compound; space group; theory; result
KLa4Ti3NbO15; P-3; r2SCAN; "mass density 5.95 g/cm³; energy above the convex hull of competing phases 29 meV atom⁻¹; atomisation energy per atom 6.77 eV per atom"
AgFeSe2; P-4m2, no. 115; r2SCAN; "mass density 5.56 g/cm³; atomisation energy per atom 3.44 eV per atom"